Simulation summary

Formula  Space group  Case  Method  Remark  Result  experiment
α-quartz SiO2(10-10) with 7.6 vicinal silanols per nm²  -  C atom (bonded to 3 H and Al; C-Al 1.98 Å; one of 2 alike) of intact adsorbed AlMe3, coverage 0.76 × 10¹⁴ cm⁻²  HSE06 ΔSCF on r2SCAN+rVV10 geometries  not checked against measurements  core-level C 1s binding-energy shift (relative to C bonded to 3 H and Al in gaseous AlMe3) -0.70 eV  -
H/Si(110) (H-capped everywhere but the reacting site)  -  band of the bend of SiH bonded to three Si (the lower in wavenumber of 2 such; 2 modes per cell) at the reacting site after the step Ge2H6(g) → GeH3* + GeH3* (at two bonded surface atoms (bare Si and bare Ge)), cell area 1.3 nm²  PBEsol  not checked against measurements; the product may have lower forms; rough, from few k-points  infrared intensity (per cell, summed over both in-plane directions) 470 km/mol  -
clean Co(0001) surface  -  C atom (bonded to H and 2 C) of intact adsorbed PhSH, coverage 1.19 × 10¹⁴ cm⁻²  PBEsol ΔSCF on r2SCAN+rVV10 geometries  not checked against measurements; at best metastable, as a reacted form is lower  core-level C 1s binding-energy shift (relative to C bonded to H and 2 C in gaseous PhSH, 1.39 and 1.39 Å from its heavy neighbours, after adding the adsorbate-free surface's work function) -0.31 eV  -
unsupported 6-cation-layer (111) slab cleaved from ferroelectric o-ZrO2 (Pca21)  -  bulk polarization along c, 1×2 supercell (92 Å²) containing 2 Y in place of Zr in the central layers and 1 O vacancy, with 2 OH⁻ bound to the positive termination and as many H⁺ to the negative  r2SCAN+rVV10  not checked against measurements  mean effective coordination number of Y 7.15; mean bond length of Y 2.326 Å; mean Bader charge of Y 2.25 e; shortest distance from Y to Y 3.67 Å; shortest distance from Y to O vacancy 3.48 Å; mean change in the bond vectors far from the dopants 0.04 Å  -
α-Ga2O3  R-3c  Cr on Ga's site, neutral, 3 unpaired electrons, 1e20 defects/cm³, 300 K, relaxation-time approximation  HSE06 (partly with r2SCAN force constants) + T-matrix and Boltzmann transport  the same calculation in r2SCAN missed its lab check; leaves out scattering by the defect's spin or reorientation  phonon frequency (below which 50% of the heat is carried) 2.6 THz; phonon mean free path (below which 50% of the heat is carried) 60 nm  -
clean m-HfO2(001)  -  surface Hf atom (bonded to 6 O; 0.8 Å below the adsorbate-free surface's top heavy atom) beside intact adsorbed SiH4, coverage 0.95 × 10¹⁴ cm⁻²  PBEsol ΔSCF on r2SCAN+rVV10 geometries  its lab check passed, but had no case like this; the surface is metastable, as it has a lower form; at best metastable, as a reacted form is lower; a bond of the surface opens; less sure for a transition metal in a compound  core-level Hf 4f7/2 binding-energy shift (relative to the substrate's own line) 0.13 eV  -
clean Ru(0001) surface  -  surface Ru atom (bonded to 9 Ru, and to C and Hf of the adsorbate; 0.1 Å above the adsorbate-free surface's top heavy atom; one of 2 alike) beside intact adsorbed HfCp2Me2, coverage 0.99 × 10¹⁴ cm⁻²  r2SCAN on r2SCAN+rVV10 geometries  partly dissociated, with a bond stretched by over 18%  Bader charge of Ru (ground state) -0.14 e; Bader charge of Ru (with the core hole, counting its charge) -0.40 e; range of the initial-state Ru 3d5/2 shifts over the like atoms (highest less lowest) 0.14 eV  -
hydroxylated α-Al2O3(0001) termination with 15.3 μ-OH/nm²  -  N atom (in C8H17Cu2N2; bonded to 2 C and Cu; one of 2 alike) of the adsorbed product of the step O-H* + [Cu(iPr-amd)]2 → O-Cu2(iPr-amd)* + HiPr-amd (iPr-amd = N,N'-diisopropylacetamidinato), coverage 0.73 × 10¹⁴ cm⁻²  PBEsol ΔSCF on r2SCAN+rVV10 geometries  its lab check passed, but had no case like this; the product may have lower forms  core-level N 1s binding energy (from the vacuum level of the adsorbate-free surface, calibrated to one measured line) 402.59 eV  -
reaction AlH2(Cp)* → AlH2* + (Cp)* on Al-terminated D023-ZrAl3(110)  -  -  rev-vdW-DF2  this method missed its lab check  activation barrier from the adsorbed reactant 0.59 eV; energy of the transition state relative to the gas-phase reactant -1.88 eV  -
β-Si3N4(0001) with 6.0 NH2 and 6.0 NH per nm²  -  band of the N-H stretch of NH bonded to two Si (one mode per cell) at the reacting site after the step N-H* + Hf(OMe)4 → N-Hf(OMe)3* + MeOH, 1.5 nm² cell  PBEsol  not checked against measurements; the product may have lower forms  infrared intensity (per cell, field normal to the surface) 4.3 km/mol  -
GaN  -  defect pair of a Mn atom occupying a Ga lattice site and a H interstitial defect, N↑ − N↓ equivalent to 4 μB at q = +1 and 5 μB at q = 0  HISS  -  mass-weighted displacement ΔQ between the charge states (+1/0) 1.72 amu^½ Å; largest displacement of an atom between the charge states (+1/0) 0.19 Å  -
H-terminated AlN(0001) apart from the reaction site  -  reaction Al(CH3)3(g) + NH2* → NH(Al(CH3)2)* + CH4(g) (exchange with a surface group; the two bonds swap partners) at a surface Al atom, 0.75 ML H coverage, H on an adjacent Al, 1.00 nm² surface cell  r2SCAN+rVV10  the surface rearranged as it relaxed  zero-point correction to the adsorption energy before reaction 0.10 eV  -
elementary step Rh(hfac)(CO)2* → Rh(CF3C(O)CC(CF3)O)(CO)2* + H* on Al-precovered Rh(211) (5.6 Al/nm²)  -  1.78 nm² cell, hfac: hexafluoroacetylacetonate  rev-vdW-DF2  this method missed its lab check on clean surfaces' barriers; the barrier may be too low, as DFT didn't follow the whole path  energy of the transition state relative to the gas-phase reactant -3.30 eV  -
Ir(111) slab with a p(2×2) array of O adatoms in threefold fcc positions (¼ monolayer)  -  C atom (bonded to H, 2 C and Ir, and to Ir of the surface) of intact adsorbed (1,5-cyclooctadiene)(ethylcyclopentadienyl)iridium, coverage 0.98 × 10¹⁴ cm⁻²  r2SCAN+rVV10  -  bond length C-H 1.19 Å; bond length C-C 1.48 Å; bond length C-Ir 2.24 Å; bond length C-Ir (to the surface) 2.13 Å; height above the adsorbate-free surface's top heavy atom 1.0 Å  -
cubic diamond (C)  -  defect pair of Si on a lattice site and a single vacancy, charge -1, spin 1/2, about C2h symmetry, nucleus: Si with 6 C at 1.95 to 1.98 Å, part of the defect, 1.98 Å from the atom with the most spin  HSE06  the isotropic part lacks core polarization  isotropic ²⁹Si hyperfine coupling a 86.8 MHz; axial ²⁹Si hyperfine coupling b (A∥ = a + 2b) -2.99 MHz  -
zinc-blende ZnSe  F-43m  Cu on Zn's site, net spin 1 μB at charge 0 and 0 μB at charge -1  DD-r2SCAN  -  transition level above valence band (0/-1) 0.86 eV; transition level below conduction band (0/-1) 1.95 eV  ZnSe (F-43m): defect level below the conduction band = 1.98 eV (single crystal, for Cu, acceptor, Cu on Zn site, singly negative to neutral); ZnSe (zinc blende, F-43m): defect level above the valence band = 0.75 eV (for Cu, acceptor)